First-principles data

According to PBEsol, Ti3Mo2B4C4 (0001) (R-3m) has an E_surf of 1.4 J m-2.